First-principles data

Crystal & Space group & Case & Theory & Remark & Result & experiment \\
\hline
rhombohedral AlF₃ & - & - & PET-OMat-S+D3(BJ) (machine-learned potential) & - & Voigt–Reuss–Hill shear modulus 62.23 GPa; isotropic Young's modulus in the Voigt–Reuss–Hill (VRH) scheme 122.0 GPa; elastic modulus C11 106.8 GPa; elastic modulus C12 -43.39 GPa; elastic modulus C13 30.26 GPa; elastic modulus C33 170.8 GPa & - \\
YIn2N3 & C2/c & - & PET-OMat-S (machine-learned potential) & - & lowest zone-center optical phonon frequency (negative if imaginary) 109.0 cm^-1 & - \\
MoCoNiSi6 & P3m1 & - & SevenNet-0 (machine-learned potential) & - & lowest zone-center optical phonon frequency (negative if imaginary) 83.16 cm^-1 & - \\
ThIrIn & P6̄2m & - & MACE-MPA-0 (machine-learned potential) & - & enthalpy of formation -0.76 eV atom⁻¹ & - \\
RuNiAg2 & P4/mmm & - & RPBE & - & mean atomic volume 15.6 Å^3/atom & - \\
PtAgCu₂ & R3̄m & - & EAM (force field) & - & elastic modulus C44 36.02 GPa; Poisson's ratio (Voigt–Reuss–Hill average) 0.345; longitudinal wave speed cL in a polycrystal 3.769 km s⁻¹; speed of sound (shear waves, polycrystal) 1.834 km s⁻¹; Debye temperature from elastic constants 255.3 K & - \\
B2 NiMn & Pm3̄m & +1.5% shear strain between [001] and [110] & rSCAN & - & calculated energy band gap 0.00 eV & unstrained NiMn (L1_0, P4/mmm): band gap = 0 eV (a metal, no gap) \\
Fe3NiB4 & Imm2 & -3% uniaxial strain along [001] & GGA-PBEsol & - & distance from Ni to its farthest first-shell neighbor 2.135 Å; average transverse strain 0.923 % & - \\
HfZr3O8 & C2/m & - & MACE-MPA-0 (machine-learned potential) & - & enthalpy of formation -3.50 eV atom⁻¹ & - \\
GeSb2S4 & R3m & - & LDA & - & mean atomic volume 21.6 Å^3/atom & - \\
HfTaSi₄ & F222 & - & GGA-PBE & - & mean atomic volume 15.4 Å^3/atom & - \\
tetragonal HfO₂ & - & -2% biaxial strain in the (001) plane & GGA-PBEsol & doubtful & static εr 37.4 & unstrained HfO2 (phase not stated): static permittivity = 25 (bulk value) \\
VSnS4 & Cmmm & - & GGA-PBE & doubtful: it includes the strain energy of another functional's geometry & enthalpy of formation -0.42 eV atom⁻¹ & - \\
SnGe₂Te₃ & P3̄m1 & - & WC & doubtful: the gap is so narrow that the bands may be crossed or inverted & calculated energy band gap 0.09 eV & - \\
VN & P6₃/mmc & on the lattice of MoN & PBE+rVV10L & - & density of electronic states g(E) within roughly 0.2 eV on either side of the Fermi level 0.496 states/eV per atom; average electron speed at the Fermi level 2.437 10⁵ m/s & - \\
Ti₂CGe MAX phase & P6₃/mmc & +2% uniaxial strain along [0001] & LDA & doubtful & density of electronic states g(E) within roughly 0.2 eV on either side of the Fermi level 0.414 states/eV per atom & - \\
La3Si2N3O4 & Immm & - & revTPSS & - & hole conductivity effective mass (directional harmonic mean) 0.916 mₑ & - \\
Sn₃Si₅Ge₈ & Cm & Cm order with 29% unlike pairs & revPBE & - & calculated energy band gap 0.00 eV & - \\
SnS₂ & Fd3̄m & +0.8% uniaxial strain along [111] & GGA-PBEsol & - & electron band mass 0.41 mₑ & - \\
Ga₃AlN₃As & R3m & - & GGA-PBEsol & - & mean atomic volume 13.4 Å^3/atom & - \\
B₂NSb & P6̄m2 & - & r²SCAN+rVV10 & - & mean atomic volume 15.6 Å^3/atom & - \\
TaRu₃ & R3̄m & - & GGA-PBEsol & doubtful: it includes the strain energy of another functional's geometry & enthalpy of formation -0.16 eV atom⁻¹ & - \\
Ba₂FeTaO₆ & P4/mmm & - & GGA-PBEsol & - & enthalpy of formation -2.69 eV atom⁻¹ & - \\
Ge₄S₂SeTe & C2/m & - & MACE-MPA-0 (machine-learned potential) & without LO-TO splitting & highest Γ-point phonon frequency 184 cm^-1 & - \\
GeBi2Ga2Te7 & P-3m1 & - & LDA & - & enthalpy of formation -0.16 eV atom⁻¹ & - \\
Sb₃AlB₂P₆ & P31m & - & GGA-PBE & - & enthalpy of formation 0.08 eV atom⁻¹ & - \\
Ag₂ZnHgAs₂S₆ & P1 & - & r²SCAN & - & electron band mass 0.57 mₑ & - \\
Cs₄BaBr₆ & R3̄c & +1.2% uniaxial strain along [11-20] & revPBE & - & calculated energy band gap 4.53 eV & - \\
MnAg₂Sn₂ & Imma & - & GGA-PBE & - & highest spin magnetic moment among all atomic sites 3.230 μB & - \\
In5PAs2Sb2 & R3m & +1% biaxial strain in the (0001) plane & GGA-PBE & - & unit cell dimension a 4.514 Å; unit cell dimension c 54.55 Å; mass per unit volume 5.166 g/cm3; mean nearest-neighbor separation 2.710 Å; min. P–1NN distance 2.581 Å; distance from P to its farthest first-shell neighbor 2.705 Å & - \\
Hf2ZrSe6 & P-3m1 & -0.8% biaxial strain in the (0001) plane & HSE06@PBE & - & calculated energy band gap 0.88 eV & - \\
AgAuSn8 & C222 & - & GGA-PBEsol & - & mean atomic volume 24.9 Å^3/atom & - \\